Computed values

transition-state theory on RPBE//r2SCAN+rVV10 predicts that the reaction SiH2(g) + Cl* → SiH2Cl* (insertion in a surface bond) at a surface Si atom that is rebonded to a step on Cl/Si(001)-(2×1) with rebonded SB-type steps (4.73 nm² cell) (remark: not checked against measurements; a higher saddle may lie on the way) has a log10[k(400 °C)/s⁻¹], starting from the adsorbed state of 5.3, a log10[k(600 °C)/s⁻¹], starting from the adsorbed state of 7.1, a log10[k(800 °C)/s⁻¹], starting from the adsorbed state of 8.3 and a log10[k(1000 °C)/s⁻¹], starting from the adsorbed state of 9.1.